A fluorine substitutional on oxygen (F<sub>O</sub>) (site 1 of 4) in ordered Mg<sub>0.25</sub>Zn<sub>0.75</sub>O (P3m1) (1 out of 16) was studied in GGA-PBE, where its ΔE<sub>sub</sub> equals 0.08 eV. The (100) surface of Ti3NbN4 (I4/mmm) (4.3 Å film) was studied in GGA-PBE, where its E<sub>surf</sub> equals 1.24 J m-2. boron nitride (BN) (P3m1) (biaxially strained by +1% in the (0001) plane) was studied in rev-vdW-DF2, where its lattice constant a equals 2.536 Å and its cell length c equals 6.478 Å. Within GGA-PBEsol, a zinc substitutional on lithium (Zn<sub>Li</sub>) in LiBi (P4/mmm) (6.25% Zn doping) (remark: doubtful: differences from other cells or methods may come from unequal k-meshes, smearings or other settings) is found to have a density of electronic states g(E) within roughly 0.4 eV on either side of the Fermi level of 0.336 states/eV per atom. A (0 1 0) slab of SrCaZn<sub>4</sub>P<sub>4</sub> (C2/m) (6.0 Å thick) was studied in r²SCAN+D3(BJ)-ATM, where its ionization energy equals 4.18 eV. Within GGA-PBE, Sc<sub>2</sub>InAlO<sub>6</sub> (R3) is found to have a lattice constant a of 5.286 Å and a cell length c of 14.16 Å. Within PET-OMat-S+D3(BJ) (machine-learned potential), a sheet of β-GaS (P63/mmc) (4 layers) is found to have an energy of cleavage of 0.30 J m-2. The (100) surface of TiGeSi (Fdd2) (4.9 Å film) was studied in PET-OMAD-S (machine-learned potential), where its E<sub>surf</sub> equals 1.45 J m-2. Within MACE-MPA-0+D3(BJ) (machine-learned potential), Ca<sub>2</sub>Al<sub>7</sub>GaO<sub>14</sub> (P1) is found to have a formation energy from the elements of -3.14 eV per atom. Within BLYP, ordered Sn<sub>0.125</sub>Si<sub>0.375</sub>Ge<sub>0.5</sub> (P-43m) is found to have a calculated E<sub>LUMO</sub> − E<sub>HOMO</sub> of 0.000 eV. Within r²SCAN+rVV10, a (10-11) slab of Co<sub>2</sub>Ni<sub>2</sub>Cu (R-3m) (4.2 Å thick) (remark: doubtful: it includes the strain energy of another functional's geometry) is found to have an E<sub>surf</sub> of 2.74 J m-2. A (1 0 0) slab of NiZrP<sub>2</sub> (P4/nmm) (7.2 Å thick) was studied in AM05, where its work function φ equals 4.28 eV.